First-principles data

According to r²SCAN+rVV10, a top Y atom (originally bonded to 8 F) carrying 2 hfac (the surface has 2 F fewer) on YF3(010) (1.66 nm² cell) (remark: a state may be metastable) has a Bader net atomic charge (NAC) of Y of 2.42 e, a net Bader charge of all ligands of -1.59 e, an outward movement of the Y atom of 0.10 Å, a shortest Y–surface bond length of 2.26 Å and a residual coordination number of the Y atom to the surface of 6.